Computed values

CsMnO2 in Fd-3m by GGA-PBEsol → net moment 1.00 μB/atom
C2CuN2Se2 in C2/m, at 0.5 GPa by HSE06+D3(BJ) (remark: doubtful) → net moment 0.14 μB/atom
MnFeGe2 in P4/mmm, -2.25% (100) biaxial strain by GGA-PBEsol → net moment 0.16 μB/atom
V3Ga in Pm-3n, lattice fixed to that of Mo3Ga by GGA-PBEsol → net moment 0.31 μB/atom